With LDA, we obtain for C$_{10}$H$_{10}$Br$_2$N$_2$ in #2 (at 1 GPa) a mean electron mass of 2.07 electron masses. Calculations on CClF3 in Cmc21 (at 4 GPa) with HSE06+D3 yield a lattice constant a of 6.597 Å, a lattice constant b of 8.994 Å, a lattice constant c of 4.397 Å, a density of 2.659 g/cm³ and a mean distance to the nearest neighbour of 1.409 Å.